Computed values

Formula & Space group & Case & Functional & Remark & Result \\
\hline
tetragonal Al₂Cu₂CoPtTa₂ & No. 115 & - & HSE06 & - & V/N 14.1 Å³ per atom \\
Sr6Rh2Ag & P-31m & (10-11) surface, 9.5 Å film & HSE06 & doubtful: it includes the strain energy of another functional's geometry & γ_surf 0.43 J m-2 \\
trigonal CrLiCs₂Br₆ & No. 164 & (10-10) slab, 12.9 Å film & HSE06 & - & calculated energy band gap 2.92 eV \\
monoclinic Al₃B₅N₅P₃ & No. 8 & - & r2SCAN+D3(BJ)-ATM & - & formation enthalpy -0.66 eV per atom \\
VMo2RuCN & Imm2 & - & PBEsol & - & V/N 11.3 Å³ per atom \\
orthorhombic CoIr₃ & No. 44 & (1 0 0) slab, 6.7 Å film & vdW-DF-C09 & doubtful: it includes the strain energy of another functional's geometry & γ_surf 3.96 J m-2 \\
ZnMg₂Si & - & (010) slab, about 8 Å thick (on the ordered crystal's own axes), with Ca for the outermost Mg & AM05 & - & near-Fermi-level density of states (DOS, window half-width ≈ 0.2 eV) 0.456 states/eV per atom \\
orthorhombic Al₆Ni₃Co₂Ru & No. 25 & - & r2SCAN & - & formation enthalpy -0.66 eV per atom \\
U2Co2Al & P4/mbm & Mn substituting for Co, 1 in 12 & HSE06 & doubtful: it includes the strain energy of another functional's geometry & substitutional energy 1.08 eV \\
trigonal AlGa₅N₅As & No. 143 & - & LDA & - & median photon energy of the optical transitions 5.920 eV \\
tetragonal Ca₃Sr₄ & No. 139 & (1 0 1) slab, 9.1 Å film & HSE06 & - & calculated energy band gap 0.00 eV \\
cubic ordered Ba₀.₅Sr₀.₅ & No. 227 & (0 0 1) slab, 9.6 Å film & HSE06 & - & calculated energy band gap 0.00 eV \\
CoRhCu2Al4 & Cmm2 & - & HSE12s & doubtful: it includes the strain energy of another functional's geometry & mixing energy relative to RhCuAl₂ and CoCuAl₂ in the Cmme structure 9.099 meV atom⁻¹ \\
hexagonal WCa₃N₃ & No. 176 & - & N12 & - & calculated energy band gap 0.00 eV \\
triclinic ordered Rb₀.₅K₁.₅SnI₆ & No. 1 & - & PBEsol & - & electron effective mass m* 0.59 m_e \\
skippenite (Bi₂Se₂Te) & - & Si_{Se}, 1 in 14 & r2SCAN+rVV10 & - & substitutional energy 2.77 eV \\